AlMo4Te4Se4 (space group F-43m)
functional: DFT-HSE06
sizes of the largest moments within atomic spheres (Mo): 0.25 μB